Simulation summary

the third transition state in the aqueous cleavage of the B-N bond of B(NH2)2-NHB(NH2)2 (a cluster model of boron nitride) by HF with H3O⁺, 3 further explicit waters, etchant at 1 mol/L, its parts already together, associative path; at this point: H transfer | ωB97M-V/SMD//B3LYP-D4 | B-N Wiberg bond order (bond to the leaving group) 0.77 | intrinsic atomic orbital charge on the central B 0.91 e | intrinsic atomic orbital charge on the leaving N -0.78 e